crystal	space group	theory	longitudinal wave speed c_L in a polycrystal [km/s]	speed of sound (shear waves, polycrystal) [km/s]	elastic Debye temperature θ_D [K]	experimental value
MnFePt6	#225	PET-OMat-S (machine-learned potential)	4.157	2.076	281.0	-
half-Heusler HfCoBi	-	MACE-MPA-0 (machine-learned potential)	4.272	2.301	282.4	-
Sr2PbZrO6	#225	MACE-MPA-0 (machine-learned potential)	6.031	3.255	436.6	-
CsCl-type tin monotelluride	-	r2SCAN	2.789	1.154	126.0	SnTe (Fm-3m): longitudinal speed of sound = 3005 m/s, transverse speed of sound = 1750 m/s (ultrasonic pulse echo); SnTe (cubic NaCl, Fm-3m): Debye temperature = 175 K (calorimetric, three-dimensional Debye fit, 50 K to room temperature)